Computed values

crystal & symmetry & system & method & gap between the layers (at 10% tensile strain) [Å] & gap between the layers (at 12.5% tensile strain) [Å] & gap between the layers (at 15% tensile strain) [Å] \\
\hline
HfS2 & P-3m1 & 1T polytype, in tension along [0001], other stresses relaxed & r²SCAN+rVV10 & 3.569 & 3.717 & 3.865 \\